First-principles data

At the HSE06 (partly with r²SCAN force constants) + T-matrix and Boltzmann transport level, a Co atom occupying an Al lattice site (Co$_\text{Al}$) in AlN (aluminum nitride) (neutral defect with 4 unpaired electrons, concentration 1 × 10²⁰ cm⁻³) (remark: the same calculation in r2SCAN missed its lab check; leaves out scattering by the defect's spin or reorientation) shows an average defect scattering rate of 2 THz phonons from mass contrast alone of 0.18 ns⁻¹, an average defect scattering rate of 3 THz phonons from mass contrast alone of 1.1 ns⁻¹, an average defect scattering rate of 4 THz phonons from mass contrast alone of 4.9 ns⁻¹, an average defect scattering rate of 6 THz phonons from mass contrast alone of 74 ns⁻¹, an average defect scattering rate of 8 THz phonons from mass contrast alone of 54 ns⁻¹ and an average defect scattering rate of 12 THz phonons from mass contrast alone of 45 ns⁻¹.
At the PBEsol (partly with r²SCAN force constants) + T-matrix and Boltzmann transport level, a Ta atom occupying a Zn lattice site (Ta$_\text{Zn}$) in ZnInGaO$_4$ (indium gallium zinc oxide) (R3m) (ordered cell, defect charge +3, defect density 1e20 cm⁻³, scattering by free carriers not included) (remark: the same calculation in r2SCAN missed its lab check on dopants that give free carriers; the real, disordered material conducts heat much less well) shows an average defect scattering rate of 0.5 THz phonons from mass contrast alone of 0.019 ns⁻¹, an average defect scattering rate of 1 THz phonons from mass contrast alone of 0.40 ns⁻¹, an average defect scattering rate of 1.5 THz phonons from mass contrast alone of 3.6 ns⁻¹, an average defect scattering rate of 2 THz phonons from mass contrast alone of 54 ns⁻¹, an average defect scattering rate of 3 THz phonons from mass contrast alone of 54 ns⁻¹ and an average defect scattering rate of 4 THz phonons from mass contrast alone of 35 ns⁻¹.
At the r²SCAN + T-matrix and Boltzmann transport level, a Na atom occupying a C lattice site (Na$_\text{C}$) in zinc-blende silicon carbide (defect charge +3, Na in a relaxed off-site position, scattering by free carriers excluded, 1e20 defects per cm³) (remark: this method missed its lab check on dopants that give free carriers; rough, as an atom is too loosely held to be harmonic) shows an average defect scattering rate of 2 THz phonons from mass contrast alone of 0.010 ns⁻¹, an average defect scattering rate of 3 THz phonons from mass contrast alone of 0.055 ns⁻¹, an average defect scattering rate of 4 THz phonons from mass contrast alone of 0.19 ns⁻¹, an average defect scattering rate of 6 THz phonons from mass contrast alone of 1.3 ns⁻¹, an average defect scattering rate of 8 THz phonons from mass contrast alone of 6.8 ns⁻¹ and an average defect scattering rate of 12 THz phonons from mass contrast alone of 6.2 ns⁻¹.
At the PBEsol (partly with r²SCAN force constants) + T-matrix and Boltzmann transport level, Au on Al's site in alpha-Al2O3 (R-3c) (charge -2, Au relaxed off the site, no free-carrier scattering, 1e20 defects/cm³) (remark: the same calculation in r2SCAN missed its lab check on dopants that give free carriers) shows an average defect scattering rate of 2 THz phonons from mass contrast alone of 6.2 ns⁻¹, an average defect scattering rate of 3 THz phonons from mass contrast alone of 130 ns⁻¹, an average defect scattering rate of 4 THz phonons from mass contrast alone of 460 ns⁻¹, an average defect scattering rate of 6 THz phonons from mass contrast alone of 72 ns⁻¹, an average defect scattering rate of 8 THz phonons from mass contrast alone of 66 ns⁻¹ and an average defect scattering rate of 12 THz phonons from mass contrast alone of 39 ns⁻¹.
At the PBEsol (partly with r²SCAN force constants) + T-matrix and Boltzmann transport level, an Y atom occupying a Ga lattice site (Y$_\text{Ga}$) in β-gallium(III) oxide (octahedral Ga site, neutral charge state, defect concentration 1 × 10²⁰ cm⁻³) (remark: the same calculation in r2SCAN missed its lab check; the longest shear waves are probably too slow) shows an average defect scattering rate of 1 THz phonons from mass contrast alone of 0.0073 ns⁻¹.
According to r²SCAN + T-matrix and Boltzmann transport, a substitutional Ba dopant (Ba$_\text{C}$) in C (carbon) (Fd$\bar{3}$m) (neutral charge state, defect density 1×10²⁰ cm⁻³) (remark: this method missed its lab check) has an average defect scattering rate of 4 THz phonons from mass contrast alone of 9.7 ns⁻¹, an average defect scattering rate of 6 THz phonons from mass contrast alone of 270 ns⁻¹, an average defect scattering rate of 8 THz phonons from mass contrast alone of 640 ns⁻¹, an average defect scattering rate of 12 THz phonons from mass contrast alone of 92 ns⁻¹, an average defect scattering rate of 16 THz phonons from mass contrast alone of 58 ns⁻¹ and an average defect scattering rate of 24 THz phonons from mass contrast alone of 76 ns⁻¹.